[DFT-r2SCAN] low-density a-InGaZnO4 model with ρ = 5.53 g·cm⁻³, O atom (of a hydroxyl; neighbours In at 2.20 Å (which has 4 O), In at 2.38 Å (6 O), In at 2.50 Å (5 O); H at 0.982 Å; 0.98 Å from the defect) at interstitial H (charge -1; as a hydroxyl; nearest metals Ga at 2.4 Å, In at 2.6 Å, In at 2.8 Å, Ga at 2.8 Å and In at 2.8 Å) (remark: not checked against measurements; a learned potential made the glass; the structure isn't a minimum in HSE06; metals trap two of the electrons, and in HSE06 such forms are almost never as stable as charge +1; includes a lasting rearrangement of the glass; without the cell's charged background, about 0.2 eV higher per unit of positive charge; with the core hole its sign may differ): initial-state O 1s binding-energy shift (relative to its element's mean in the defect-free film) = 0.20 eV, initial-state O 1s binding-energy shift (relative to the same atom without the defect) = 0.15 eV